Computed values

Crystal & Symmetry & Case & Method & Remark & Result \\
\hline
Sr3MoS6 & P21/c & - & B3LYP & - & calculated Eg (direct) 1.095 eV \\
Mg8Si3GeO16 & Pm & - & DD-r²SCANH & - & calculated Eg (direct) 8.298 eV; median energy of optical transitions 16.47 eV \\
Pd2Si5GeP4 & P1 & under uniaxial strain of -4.5% in the [010] direction & r2SCAN meta-GGA & - & strain energy per atom 21.41 meV/atom; uniaxial tensile stress (negative in compression) -8.694 GPa \\
InGa2TeSe2 & P3m1 & - & PET-OMAD-S+D3(BJ) (machine-learned potential) & without LO-TO splitting & maximum zone-center phonon frequency (no LO-TO splitting) 291 cm⁻¹ \\
LiAgCrO4 & I-4 & under uniaxial strain of +2.4% in the [001] direction & revTPSS & - & calculated Eg (direct) 1.668 eV \\
CdHgSe2 & P4/mmm & - & DFT (PBEsol) & - & atomic volume 23 A^3/atom \\
CoMn & P3m1 & +1.2% (10-10) biaxial strain & DFT (PBEsol) & - & unit-cell parameter c 7.977 angstrom; crystallographic density Dx 9.136 g/cc; ⟨dNN⟩ 2.420 angstrom; shortest Mn nearest-neighbour distance 2.405 angstrom; maximum first-shell Mn–neighbour separation r_max 2.473 angstrom; strain perpendicular to the (10-10) plane -0.827 % \\
Ga2ScB3N6 & P-62m & on the lattice of Ga2AlB3N6 & rev-vdW-DF2 & doubtful & electron effective mass m* 0.67 m_0 \\